r²SCAN gives Cu<sub>2</sub>P<sub>2</sub>Th (space group P-3m1, no. 164) a rms displacement along one axis at 298 K (Th) of 0.069 Å, a rms displacement along one axis at 298 K (Cu) of 0.102 Å and a rms displacement along one axis at 298 K (P) of 0.076 Å.
r²SCAN gives orthorhombic perovskite LaO<sub>3</sub>Tm a rms displacement along one axis at 298 K (La) of 0.078 Å, a rms displacement along one axis at 298 K (Tm) of 0.063 Å and a rms displacement along one axis at 298 K (O) of 0.095 Å.
r²SCAN gives Al<sub>2</sub>Ga<sub>4</sub>O<sub>9</sub> (space group P-3c1, no. 165) a rms displacement along one axis at 298 K (Ga) of 0.057 Å, a rms displacement along one axis at 298 K (Al) of 0.057 Å and a rms displacement along one axis at 298 K (O) of 0.062 Å.
r²SCAN predicts that V2Co2GaSb (space group I-42d) has a rms displacement along one axis at 298 K (V) of 0.064 Å, a rms displacement along one axis at 298 K (Co) of 0.063 Å, a rms displacement along one axis at 298 K (Ga) of 0.069 Å and a rms displacement along one axis at 298 K (Sb) of 0.061 Å.
r2SCAN+rVV10 predicts that AgScTe<sub>2</sub> (space group P-42<sub>1</sub>m, no. 113) has a rms displacement along one axis at 298 K (Ag) of 0.149 Å, a rms displacement along one axis at 298 K (Sc) of 0.110 Å and a rms displacement along one axis at 298 K (Te) of 0.106 Å.
r2SCAN+rVV10 predicts that BaSe<sub>4</sub>Y<sub>2</sub> (space group Pnma, no. 62) has a rms displacement along one axis at 298 K (Ba) of 0.098 Å, a rms displacement along one axis at 298 K (Y) of 0.091 Å and a rms displacement along one axis at 298 K (Se) of 0.094 Å.
r2SCAN+rVV10 predicts that chalcopyrite In<sub>0.5</sub>Ga<sub>0.5</sub>Sb has a rms displacement along one axis at 298 K (In) of 0.119 Å, a rms displacement along one axis at 298 K (Ga) of 0.113 Å and a rms displacement along one axis at 298 K (Sb) of 0.107 Å.
r2SCAN+rVV10 gives AcBr<sub>3</sub> (space group P6<sub>3</sub>/m, no. 176) a rms displacement along one axis at 298 K (Ac) of 0.105 Å and a rms displacement along one axis at 298 K (Br) of 0.118 Å.
r2SCAN+rVV10 predicts that SrAl2Se4 (space group Cccm) has a rms displacement along one axis at 298 K (Sr) of 0.118 Å, a rms displacement along one axis at 298 K (Al) of 0.102 Å and a rms displacement along one axis at 298 K (Se) of 0.104 Å.
r2SCAN+U predicts that Mg<sub>5</sub>O<sub>6</sub>V (space group C2/m, no. 12) has a rms displacement along one axis at 298 K (Mg) of 0.064 Å, a rms displacement along one axis at 298 K (V) of 0.054 Å and a rms displacement along one axis at 298 K (O) of 0.063 Å.
r²SCAN predicts that LiClO<sub>4</sub>·H<sub>2</sub>O (space group C2/c, no. 15) has a rms displacement along one axis at 298 K (Li) of 0.155 Å, a rms displacement along one axis at 298 K (H) of 0.215 Å, a rms displacement along one axis at 298 K (Cl) of 0.118 Å and a rms displacement along one axis at 298 K (O) of 0.150 Å.
r2SCAN+U predicts that NiO<sub>5</sub>Ti<sub>2</sub> (space group C2/c, no. 15) has a rms displacement along one axis at 298 K (Ni) of 0.066 Å, a rms displacement along one axis at 298 K (Ti) of 0.065 Å and a rms displacement along one axis at 298 K (O) of 0.073 Å.
r²SCAN gives In2Ge2O7 (space group Fd-3m) a rms displacement along one axis at 298 K (In) of 0.083 Å, a rms displacement along one axis at 298 K (Ge) of 0.054 Å and a rms displacement along one axis at 298 K (O) of 0.075 Å.
r2SCAN+rVV10 gives Ag<sub>2</sub>MgSe<sub>4</sub>Sn (space group I-4, no. 82) a rms displacement along one axis at 298 K (Ag) of 0.214 Å, a rms displacement along one axis at 298 K (Mg) of 0.150 Å, a rms displacement along one axis at 298 K (Sn) of 0.125 Å and a rms displacement along one axis at 298 K (Se) of 0.151 Å.
r²SCAN gives Ge<sub>3</sub>Ta<sub>5</sub> (space group I4/mcm, no. 140) a rms displacement along one axis at 298 K (Ta) of 0.059 Å and a rms displacement along one axis at 298 K (Ge) of 0.066 Å.
r²SCAN gives GeKNaO<sub>3</sub> (space group Pna2<sub>1</sub>, no. 33) a rms displacement along one axis at 298 K (K) of 0.134 Å, a rms displacement along one axis at 298 K (Na) of 0.112 Å, a rms displacement along one axis at 298 K (Ge) of 0.083 Å and a rms displacement along one axis at 298 K (O) of 0.115 Å.